Simulation summary

r²SCAN gives a Zn atom (bonded to 4 O; 3.86 Å from the defect) at an O vacancy holding one H (charge -1; as H on metal; the missing O was bonded to 2 In and 1 Zn; nearest metals Zn at 1.8 Å, In at 2.3 Å, In at 2.3 Å, Ga at 3.2 Å and Ga at 3.7 Å) in a-InGaZnO4 at a low density of 4.75 g/cm³ (remark: such values missed their lab check; a learned potential made the glass; metals trap two of the electrons, and in HSE06 such forms are almost never as stable as charge +1) a quadrupole coupling C_Q of ⁶⁷Zn of -19.0 MHz and a field-gradient asymmetry η of 0.40.